Calculated properties

gaseous BMe2(OEt), name: ethoxydimethylborane by ωB97X-D3(BJ) => B(center)–C(ligand) distance 1.585 Å, distance between B and O 1.366 Å, carbon–boron–carbon angle 122 °, minimum C-B-O angle 117 °, max. bond angle C-B-O 121 °
TaF5/Co(0001), clean surface, 1.19 intact molecules per nm² by r2SCAN+rVV10 => net Bader charge of the adsorbate -0.48 e, ΔΦ 0.76 eV, absolute Hirshfeld spin moment of the adsorbate 0.22 μ_B
the gas-phase reaction Cu(P(CH3)3)Cp → CuCp + P(CH3)3 by r2SCAN-D4//PBE0-D3(BJ) (remark: not checked against measurements) => enthalpy change for the reaction at 298 K 255.0 kJ mol⁻¹
clean rutile SnO2(110) surface, reaction Sn* + Hacnac(g) → Sn(acnac)* + H* (on O) (acnac = 4-iminopent-2-en-2-olate) at a top Sn atom (originally bonded to 5 O), 1.29 nm^2 surface supercell by HSE06-D3(BJ)//r2SCAN+rVV10 (remark: not checked against measurements; sensitive to the slab's thickness) => reaction energy of ligand uptake -3.10 eV